At the r2SCAN+rVV10 level, monoclinic Na₂AuSb₂ [C2/m, monoclinic] shows an imaginary part of the interband dielectric function at 0.5 eV of 17, an imaginary part of the interband dielectric function at 0.75 eV of 14, an imaginary part of the interband dielectric function at 1 eV of 8.8, an imaginary part of the interband dielectric function at 1.25 eV of 6.8, an imaginary part of the interband dielectric function at 1.5 eV of 6.4 and an imaginary part of the interband dielectric function at 2 eV of 11.

According to r2SCAN meta-GGA, tetragonal Ba₂Zn₄InAl₃ [P4̄m2, tetragonal] has an imaginary part of the interband dielectric function at 0.5 eV of 32, an imaginary part of the interband dielectric function at 0.75 eV of 25, an imaginary part of the interband dielectric function at 1 eV of 18, an imaginary part of the interband dielectric function at 1.25 eV of 21, an imaginary part of the interband dielectric function at 1.5 eV of 16 and an imaginary part of the interband dielectric function at 2 eV of 19.

At the r2SCAN meta-GGA level, tetragonal WPt₂Zn [P4/mmm, tetragonal] shows an imaginary part of the interband dielectric function at 3 eV of 18 and an imaginary part of the interband dielectric function at 5 eV of 10.

At the r2SCAN meta-GGA level, rhombohedral MgPd₃Al₃ [R3̄m, rhombohedral] shows an imaginary part of the interband dielectric function at 3 eV of 7.8 and an imaginary part of the interband dielectric function at 5 eV of 6.6.